Ti3TaN (No. 12) | r²SCAN | N quadrupolar coupling magnitude 0.144 MHz | highest NQR transition frequency for N 0.137 MHz
FeTi(PO4)2 (No. 11) | r2SCAN+U | bulk modulus B 56 GPa
Na2CoAuH6 (No. 164) | r²SCAN | ΔE_f -0.16 eV atom⁻¹
GdIrGe (Pnma) | r²SCAN | average Bader volume of Gd 16.6 Å^3 | average Bader volume of Ir 23.5 Å^3 | average Bader volume of Ge 17.0 Å^3
C14H10N4O4 (No. 2) | r2SCAN+rVV10 shifted to the HSE06 gap | E_onset (direct absorption, α = 1/μm) 4.37 eV | calculated absorption onset relative to the band gap 0.24 eV | E_onset (direct absorption, α = 10/μm) 5.26 eV | 589 nm absorption coefficient due to k-conserving transitions 0.00 per μm | ideal solar cell efficiency η (thickness L = 0.5 μm, direct absorption) 0.0 %
Y2ZrP3 (No. 139) | r²SCAN | average Bader volume of Y 14.5 Å^3 | average Bader volume of Zr 14.6 Å^3 | average Bader volume of P 27.9 Å^3
BaLa2VO5 (No. 71) | r2SCAN+U | La quadrupolar coupling magnitude 71.7 MHz | highest NQR transition frequency for La 15.3 MHz | V_zz at the V nucleus -7.49 ×10²¹ V/m² | EFG asymmetry parameter η at the V site 0.05 | V quadrupolar coupling magnitude 9.41 MHz | highest NQR transition frequency for V 2.02 MHz
Mg5Sn6 (No. 71) | r²SCAN | NN Mg–Sn separation 3.01 Å | nearest-neighbour Sn–Sn distance 3.12 Å
Pd5Au6Zn (No. 65) | r²SCAN | R(450 nm) 52 % | R(550 nm) 56 % | R(633 nm) 61 % | R(650 nm) 62 %
FeSbO2F2 (No. 15) | r2SCAN+U | effective mass m_n* for electrons 10° away from the a axis 2.8 m₀ | electron effective mass in a direction tilted 10 degrees from the perpendicular to the ab plane 17 m₀ | conduction-band effective mass along b 33 m₀
Cu2HgSiTe2Se2 (No. 5) | r2SCAN+rVV10 | copper 3d occupation number per atom 9.8 | normalized first moment of the occupied Cu 3d projected density of states about the VBM -2.23 eV | mercury 5d occupation number per atom 10 | normalized first moment of the occupied Hg 5d projected density of states about the VBM -7.45 eV | silicon 3p occupation number per atom 2.4 | tellurium 5s occupation number per atom 1.8
ZrAl2Si (No. 119) | r²SCAN | Zr 4d contribution to N(E_F) in states per eV per Zr atom 0.46 | Al 3p contribution to N(E_F) in states per eV per Al atom 0.086 | Si 3p contribution to N(E_F) in states per eV per Si atom 0.043
MnAuGa (No. 71) | r²SCAN | plasma energy ħω_p 4.12 eV | rms Fermi velocity ⟨v_F²⟩^(1/2) 6.56 ×10⁵ m/s | ρ·λ 20.6 ×10⁻¹⁶ Ω m² | plasma frequency along the direction where it is lowest 3.30 eV | maximum plasma frequency 5.23 eV | product of bulk resistivity and mean free path (ρ_0λ) along the optimal axis 13.9 ×10⁻¹⁶ Ω m²
Pd6PtSi (No. 148) | r²SCAN | Re ε_r at 633 nm wavelength -8.3 | imaginary part of the relative permittivity at 633 nm 19
Cs2Pm2ZrSe6 (No. 12) | r2SCAN+rVV10 | volume per atom 34.3 A^3/atom
Ag5Zn4 (I4/mmm) | r²SCAN | imaginary part of the interband dielectric function at 3 eV 7.0 | imaginary part of the interband dielectric function at 5 eV 3.4
Ba2HfRuO6 (No. 225) | r²SCAN | elastic tensor component C11 323 GPa | elastic tensor component C12 103 GPa | elastic tensor component C44 82.5 GPa
NaBaPdF6 (No. 5) | r²SCAN | V_zz at the Na nucleus 0.58 ×10²¹ V/m² | EFG asymmetry parameter η at the Na site 0.85 | Na quadrupolar coupling magnitude 1.46 MHz | highest NQR transition frequency for Na 0.817 MHz | V_zz at the Ba nucleus -6.27 ×10²¹ V/m² | EFG asymmetry parameter η at the Ba site 0.55
Ca2Ni3Si2 (C2/m) | r²SCAN | average Bader volume of Ca 14.1 Å^3 | average Bader volume of Ni 17.5 Å^3 | average Bader volume of Si 18.8 Å^3
Ti5RhIr6 (No. 71) | r²SCAN | volume-specific absorption cross-section σ_abs/V of a small sphere in H₂O (400–700 nm) 7.2 μm²/μm³ | volume-specific absorption cross-section σ_abs/V of a small sphere in H₂O (700–1350 nm) 3.0 μm²/μm³
La4Ga6O15 (No. 46) | r²SCAN | average Bader volume of La 18.5 Å^3 | average Bader volume of Ga 8.4 Å^3 | average Bader volume of O 14.3 Å^3
CaIrAl (No. 57) | r²SCAN | volume-specific absorption cross-section σ_abs/V of a small sphere in H₂O (400–700 nm) 18 μm²/μm³ | volume-specific absorption cross-section σ_abs/V of a small sphere in H₂O (700–1350 nm) 5.5 μm²/μm³
Rb4Cu2BiSb (No. 38) | r2SCAN+rVV10 | NN Cu–Sb separation 2.48 Å | NN Cu–Bi separation 2.58 Å | NN Rb–Cu separation 3.58 Å | nearest-neighbour Rb–Rb distance 3.59 Å
Ba4Au3S (No. 6) | r²SCAN | volume per atom 34.2 A^3/atom